revPBE predicts that SnZrSr₂O₆ (P4/mmm, tetragonal) has a computed E_g (direct) of 3.131 eV.

MACE-MPA-0 (machine-learned potential) predicts that GdB₁₂ (Fm-3m, cubic) (-1% axial strain in the [110] direction) has an atomic volume of 8.1 Å3/atom.

rev-vdW-DF2 predicts that HfPbO₂S (P4/mmm, tetragonal) (at a pressure of 10 GPa) has an atomic volume of 16.2 Å3/atom.

SevenNet-0 (machine-learned potential) predicts that P₂TaOsO₈ (I-4, tetragonal) has a heat of formation of -1.64 eV per atom.

DFT (r2SCAN) gives PbZrBa₂O₆ (Fm-3m, cubic) ((111) plane strained biaxially by +1.5%) a lattice parameter along the a axis of 8.544 Å, a ρ_calc of 7.128 g/cm3, a mean distance to the closest neighbouring atom of 2.283 Å, a shortest center-to-vertex distance in the Ba coordination polyhedron of 2.990 Å, a longest Ba–X distance (X = first-shell neighbor) of 3.047 Å and a strain along the (111) plane normal of -1.075 %.

LDA (VWN)+U gives a sheet of CoCl₂ (under an in-plane biaxial strain of +3.6%) a total magnetic moment per atom of 1.00 μB per atom.

DFT (PBEsol) gives MgLa₃ (Pm-3m, cubic) (remark: without LO-TO splitting) a highest Γ-point phonon frequency of 175 cm⁻¹.

PET-OMAD-S (machine-learned potential) predicts that TiSi (Cmmm, orthorhombic) ((100) plane strained biaxially by +2.4%) has an atomic volume of 14.4 Å3/atom.